{"compound": "TaCu5Au4", "space_group": "C2/m", "method": "r²SCAN", "mean distance from the Ta site to its 12 nearest neighbours [Å]": 2.726}
{"compound": "TaTiPt10", "space_group": "C2/m", "method": "r²SCAN", "mean distance from the Ta site to its 12 nearest neighbours [Å]": 2.767}